Calculations on NbO<sub>8</sub>SbSc<sub>2</sub> in Cm, no. 8 with DFT-PBEsol yield an electron effective mass of 0.97 m0.
Calculations on Ba<sub>2</sub>NbO<sub>6</sub>Sc in P4/mmm, no. 123 (under biaxial strain of -1% in the (001) plane) with optB88-vdW (remark: doubtful) yield an electron effective mass of 0.44 m0.
Calculations on AlNb<sub>2</sub>O<sub>8</sub>Sc in Cm, no. 8 with DFT-PBE yield an electron effective mass of 1.17 m0.
Calculations on ordered Hf<sub>0.5</sub>Zr<sub>0.5</sub>O<sub>2</sub> in P-4m2, no. 115 with DFT-PBEsol yield an electron effective mass of 0.88 m0.